Computed values

r²SCAN predicts that orthorhombic Th2NiN3 in Immm, no. 71 has a ρ_calc of 10.98 g cm⁻³, a cohesive energy of 6.59 eV per atom and an electronic DOS g(E_F) of 0.23 per eV per atom.
HSE gives orthorhombic CdAsP in I212121, no. 24 a magnetic moment of 0.00 μB/atom.
r²SCAN predicts that CaZnNCl in Cmcm has an E_form of -1.37 eV per atom.
r²SCAN gives monoclinic BiDy3Ge3S12 in Cc, no. 9 an E_form of -1.18 eV per atom.
r2SCAN+rVV10 gives hexagonal CdRbSb in P-6m2, no. 187 an E_form of -0.48 eV per atom.
r²SCAN gives NaTbSi2O6 in P-1 an E_form of -3.16 eV per atom.
r2SCAN, for the best-conducting or the mean polarisation predicts that AgCu2S2 in P-421m (remark: above a zero of ε1 at 0.46 eV that is too damped to count) has a lowest plasmon energy (best-conducting or mean polarization) of 1.58 eV.
GGA-PBEsol predicts that orthorhombic CoNbP in Pnma, no. 62 has a magnetic moment of 0.00 μB/atom.
r²SCAN predicts that trigonal Ti6MgCa5O18 in P3, no. 143 has an E_form of -3.37 eV per atom.
HSE gives orthorhombic SiTeO4 in Pnma, no. 62 an E_form of -1.85 eV per atom.
r²SCAN gives hexagonal AgF (silver(I) fluoride) in P63/mmc, no. 194 a magnetic moment of 0.00 μB/atom.
r²SCAN gives hexagonal ZrRbS2 in P63/mmc, no. 194 a current spin polarization (I_maj − I_min)/(I_maj + I_min) of 0.0 %, a minimum directional plasma frequency of 1.09 eV, a free-carrier plasma frequency along the direction where it is highest of 4.26 eV, a resistivity–mean free path product of 20.9 10⁻¹⁶ Ω m², a ρλ figure of merit along the optimum axis of 14.4 10⁻¹⁶ Ω m² and a resistivity times electron mean free path along the axis where the product is largest of 209.1 10⁻¹⁶ Ω m².
HSE gives YCuTe2 in P3m1 a computed min. direct gap of 2.10 eV.
r²SCAN predicts that hexagonal CuSm3GeS7 in P63, no. 173 has a static k value of 15.3.
DD-r2SCANH with spin-orbit coupling gives hexagonal BI3 (boron triiodide) in P63/m, no. 176 an excess of the smallest direct bandgap over the fundamental bandgap at the DD-r2SCANH level of 0.07 eV.
r²SCAN predicts that CsRb(OCN)2 in Pma2 (remark: with a line 95% as strong at 121 cm⁻¹) has a dominant Raman peak position (120–400 cm⁻¹ window) of 156 1/cm.